According to rev-vdW-DF2, the surface reaction Al(C2H5)2* + CuCl* ⟶ Al(C2H5)2Cl* + Cu* on the Al-terminated (001) slab of θ-phase CuAl2 has a d_TS(Cu-Cl), breaking bond of 3.70 Å, an Al···Cl distance in the TS geometry (bond making) of 3.92 Å, a magnitude of the imaginary vibrational wavenumber at the saddle point, slab kept rigid of 31 cm-1, a transition-state net Bader charge of the adsorbate of -1.57 e and a ZPVE correction to the forward barrier height of 0.00 eV.

At the r2SCAN ΔSCF level, an In atom (with a share of the trapped electrons; neighbours O at 2.19, 2.20, 2.23 and 2.25 Å; nearest metal In at 2.89 Å; 4.91 Å from the defect) at interstitial H (charge -1; as a hydroxyl; nearest metals Ga at 2.4 Å, Ga at 2.7 Å, In at 2.7 Å, Ga at 2.8 Å and Ga at 3.1 Å) in amorphous mixed oxide of indium, gallium and zinc in the atomic proportions 2:1:1 (remark: not checked against measurements; a learned potential made the glass; the structure isn't a minimum in HSE06; it may ionize in a larger cell; metals trap two of the electrons, and in HSE06 such forms are almost never as stable as charge +1; without the cell's charged background, about 0.2 eV higher per unit of positive charge) shows a XPS chemical shift ΔE_b of the In 3d level relative to its mean in the defect-free film of -0.46 eV.

At the HISS level, V_O with 2 N substituting for 2 adjacent O, near the amorphous Al2O3/amorphous In3GaZn2O8 interface (d_int = 0.4 Å (in a-Al2O3, from interface #1)) (remark: one site in one model; a broken-symmetry spin state; the same calculation in HSE06 missed its lab check) shows a thermodynamic transition level ε(+2/+1) relative to the valence band maximum of amorphous In3GaZn2O8 of 1.45 eV.

According to PBE0-D3(BJ)//ωB97X-D3(BJ), an intermediate complex in the ligand exchange TiF4 + Al(CH3)2Cl → TiClF3 + Al(CH3)2F in the gas phase (spin multiplicity 1, containing both the breaking and the forming bonds) (remark: not checked against measurements) has an enthalpy at 298 K with respect to the infinitely separated reactants of -82.4 kJ mol⁻¹.

At the RPBE-D3//r2SCAN+rVV10 level, HF adsorbed on bare wurtzite ZnO(10-10) (coverage 0.75 per nm², reacted: split into F (on Zn) and H (on O), 1 F-H bond opened) (remark: not checked against measurements) shows an adsorption energy of the reacted state relative to the gas-phase molecule (negative if exothermic) of -1.37 eV.

At the r2SCAN level, a Zn atom (neighbours O at 1.94, 2.02 and 2.02 Å; H at 1.80 Å; nearest metal Ga at 2.78 Å; 1.8 Å from the defect) at an O vacancy holding one H (charge 0; as H on metal; the missing O was bonded to 2 Ga and 1 Zn; nearest metals Ga at 1.7 Å, Ga at 2.1 Å, Zn at 2.2 Å, Ga at 3.1 Å and Ga at 3.3 Å) in amorphous gallium zinc oxide with an atomic Ga:Zn ratio of 2:1 (remark: not checked against measurements; a learned potential made the glass; it may ionize in a larger cell; the isotropic part lacks core polarization; this form is never the stable one in HSE06) shows an isotropic ⁶⁷Zn hyperfine coupling constant of 48.6 MHz, a smallest-magnitude principal component of the zinc-67 hyperfine interaction of 46.4 MHz, a ⁶⁷Zn hyperfine coupling A_yy (intermediate-magnitude principal value) of 47.2 MHz and a zinc-67 principal hyperfine parameter A of largest magnitude of 52.1 MHz.

At the HSE06 on r2SCAN+rVV10 geometries level, Pca2₁ HfO2 with 3.12% Sr on cation sites, compensated by vacancies on 1.56% of O sites (biaxially strained (+1%) (001) film, single Hf31SrO63 SQS, coherent polarization reversal, O-crossing path through Pbcm (cation planes traversed)) shows a calculated bandgap (at the transition state) of 4.83 eV.

At the HSE06 level, a S(O) center in hafnium silicate (I4_1/amd, #141) shows a nearest-neighbour distance d_NN of S (neighbour: Si), charge -2 of 2.34 Å and an off-center distance of the S dopant, charge state -2 of 0.27 Å.

At the r2SCAN level, an O atom (bonded to 1 In, 1 Ga and 1 Zn; 3.10 Å from the defect) at an O vacancy (charge 0; the missing O was bonded to 2 In and 2 Ga; nearest metals Ga at 1.7 Å, In at 1.8 Å, In at 2.4 Å, Ga at 2.5 Å and In at 3.3 Å) in reduced-density amorphous InGaZnO4 (ρ = 5.53 g cm⁻³) (remark: not checked against measurements; a learned potential made the glass; with the core hole its sign may differ) shows an initial-state O 1s core-level binding energy shift relative to the O average in the defect-free film of -0.24 eV and an initial-state O 1s core-level shift (CLS) from the same atom's binding energy in the pristine structure of -0.13 eV.

According to r2SCAN, an O atom (bonded to 4 In; 3.30 Å from the defect) at an O vacancy (charge +2; the missing O was bonded to 3 In; nearest metals In at 1.9 Å, In at 2.2 Å, In at 2.6 Å, In at 3.5 Å and In at 3.7 Å) in amorphous In-Ga-Zn oxide (In:Ga:Zn = 10:1:1) (remark: not checked against measurements; a learned potential made the glass; the structure isn't a minimum in HSE06; includes a lasting rearrangement of the glass; without the cell's charged background, about 0.2 eV higher per unit of positive charge; with the core hole its sign may differ) has an initial-state O 1s core-level binding energy shift relative to the O average in the defect-free film of 0.24 eV and an initial-state O 1s core-level shift (CLS) from the same atom's binding energy in the pristine structure of 0.04 eV.

According to HISS + transition-state theory with r2SCAN prefactors, V_O in amorphous In-Ga-Zn-O (In:Ga:Zn = 2:3:1 at. ratio) (sample mean) (remark: a learned potential made the glass; not checked against measurements) has a lg(D / cm² s⁻¹) at 100 °C, Fermi level at E_C, with trapping at charge 0 of -27.0, a lg(D / cm² s⁻¹) at 200 °C, Fermi level at E_C, with trapping at charge 0 of -21.4, a lg(D / cm² s⁻¹) at 300 °C, Fermi level at E_C, with trapping at charge 0 of -17.8 and a lg(D / cm² s⁻¹) at 400 °C, Fermi level at E_C, with trapping at charge 0 of -15.2.

According to r2SCAN, carbon (Fd-3m, #227) (uniaxial tension along [111] superimposed on a constant hydrostatic tensile stress of 2 GPa, other stress components relaxed, stress and strain relative to the hydrostatic state) (remark: on a coarse k-mesh that may miss the band edges) has an E_g at the highest stress reached with r2SCAN of 1.20 eV.

At the harmonic transition-state theory on r2SCAN+rVV10//rev-vdW-DF2 level, the reaction Ru(cyclo[C(CHCH3)CHCHCHCH])(dmpd)* → Ru(dmpd)* + cyclo[C(CHCH3)CHCHCHCH]* on Ru(10-11) (dmpd: 2,4-dimethylpentadienyl) (remark: the same calculation in rev-vdW-DF2 missed its lab check on barriers; the barrier may be too low, as DFT didn't follow the whole path; the saddle is mainly another motion than the bond's breaking) shows a log10(k_rev/s⁻¹) at 300 °C, per site at unit coverages of 0.1.

At the PBEsol level, the band of the antisymmetric Si-C stretch of CH3 bonded to Si (mixed with the rock of CH3 bonded to Si; 2 modes per cell) at the reacting site after the step O-H* + SiMe3(NMe2) → O-SiMe3* + HNMe2 on amorphous Al2O3 slab bearing 7.2 OH per square nanometer of surface (in-plane cell area of 1.1 nm²) (remark: not checked against measurements; one small patch, and a learned potential made the glass; the product may have lower forms) shows an out-of-plane IR intensity per cell of 0.4 km/mol.

According to r2SCAN+rVV10, 4-layer WS2 with AbA BcB CbC BaB stacking (stacking written from the bottom layer up, anion sites capitalized) (remark: not checked against measurements) has an average electrostatic potential at the atoms of layer 2 relative to those of layer 1 (layers numbered from the bottom) of -46.8 mV, an electron transfer into layer 2 from the underlying layer 1 of 1.61 ×10¹² cm⁻², an average electrostatic potential at the atoms of layer 3 relative to those of layer 2 (layers numbered from the bottom) of -0.3 mV, an electron transfer into layer 3 from the underlying layer 2 of -0.06 ×10¹² cm⁻², an average electrostatic potential at the atoms of layer 4 relative to those of layer 3 (layers numbered from the bottom) of -60.3 mV and an electron transfer into layer 4 from the underlying layer 3 of 1.70 ×10¹² cm⁻².

At the ωB97M-V//ωB97X-D3(BJ) level, the gas-phase DEA reaction PF2Br + e⁻ → PFBr + F⁻ (remark: not checked against measurements) shows a thermochemical onset at 0 K of 1.96 eV.

According to HSE06 ΔSCF on r2SCAN+rVV10 geometries, a Si atom (in C3H9Si; bonded to 3 C, and to Ge of the surface) of reacted SiMe3Cl (split into C3H9Si (on Ge) and Cl (on Si)) on bare Si0.5Ge0.5(100), with buckled dimers (p(2×2)) (coverage 0.82 per nm²) (remark: not checked against measurements; one random arrangement of the alloy; other products may be lower) has a Si 2p3/2 photoelectron line shift in binding energy, with Si coordinated to 3 C and one Cl in TMCS vapor set to zero of -2.18 eV.

At the LC-ωPBE-D3(BJ)/SMD//B3LYP-D4 level, the cleavage of the Ge–O bond by H3PO4 in water for the GeF3-OGe(OH)3 cluster model of GeO2 (extra explicit waters: 3, etchant: 1 M, mechanism: associative) (remark: this method missed its lab check) shows a complexation free energy at 25 °C (reactant complex minus separated reactants) of 17.8 kJ mol⁻¹, a G_rel of the 1st intermediate (adduct, T = 25 °C, referenced to separated reactants) of -30.5 kJ mol⁻¹, a ΔG(separated reactants → transition state 2) for forming the Ge–O bond at 25 °C of -8.9 kJ mol⁻¹, a Gibbs free energy of the second intermediate (adduct) relative to the separated reactants at 25 °C of -54.0 kJ mol⁻¹, a G(TS3, 2 H transfers) − ΣG(isolated reactants) at 25 °C of -13.5 kJ mol⁻¹ and an Int3 adduct free energy vs. free reactants (25 °C) of -39.5 kJ mol⁻¹.

According to harmonic transition-state theory on optB88-vdW//rev-vdW-DF2, the surface reaction CCHCO(ads) → CHC(ads) + CO(ads) on CH3C-covered Ir(111) (4.8 CH3C per nm²) (in-plane cell area 1.03 nm²) (remark: the same calculation in rev-vdW-DF2 missed its lab check on clean surfaces' barriers) has a log10 of the forward rate constant in s⁻¹ at 200 °C of 4.9, a log10 of the forward rate constant in s⁻¹ at 300 °C of 6.5, a log10 of the forward rate constant in s⁻¹ at 400 °C of 7.6 and a log10(k_rev/s⁻¹) at 300 °C, per site at unit coverages of 4.6.

At the HSE06 level, a Cl(Si) center in c-silicon (net magnetization 0 μB (q = +1), 1 μB (q = 0)) (remark: the spin is unsure; may be a broken-symmetry spin state) shows an E(+/0) - E_VBM of 0.76 eV and a donor ionization energy (+/0) of 0.38 eV.

At the RPBE on r2SCAN+rVV10 geometries level, one Co adatom on freestanding monolayer h-BN with a ring vacancy of six atoms (remark: the same calculation in r2SCAN+rVV10 missed its lab check) shows a binding energy at the most stable site, relative to the free atom (positive = bound) of 4.32 eV and an energy at the most stable site relative to an adatom on the pristine sheet of -4.32 eV.

At the PBEsol level, the fcc Rh(111) / 4 atomic planes of W2N (fcc metal with ordered N in half of its octahedral holes)(001) / fcc Rh(111) junction (listed from the bottom up, matched at 15:5:15 surface cells, strained by up to 2%, each crystal's close-packed rows turned from the last one's by 4° then 4°, the two leads aligned) (remark: the same calculation in r2SCAN missed its lab check; an idealized interface; a layer is distorted or partly rebuilt; a lower structure may exist) shows an adhesion strength as work of adhesion, W2N to overlying Rh of 4.25 J/m^2.

According to one-shot HSE06 on r2SCAN+rVV10 orbitals and geometries, an unsupported (010) nanosheet comprising 2 cationic layers of m-ZrO2 (P21/c) (bare surfaces) (remark: not checked against measurements; it may have no barrier to the lower form; only metastable; the k-mesh can miss a band edge) has an electron affinity (E_vac − bulk E_C), higher-E_vac face of 3.02 eV and an electron affinity χ of the lower-E_vac face, referenced to the bulk conduction band minimum of 2.98 eV.

At the r2SCAN level, polar o-Hf0.5Zr0.5O2 co-doped with cation-site Nb (6.25%) and anion-site N (3.12%) (zero stress, single Hf15Zr15Nb2O62N2 SQS, homogeneous polarization switching via the tetragonal phase) (remark: not checked against measurements) shows a ferroelectric switching barrier of 56.0 meV per formula unit, a reaction energy of polarization switching, E_final − E_initial, without dopant rearrangement of -1.3 meV per formula unit and a half of the polarisation reversal 2P_s along the c-axis of 51.0 μC/cm².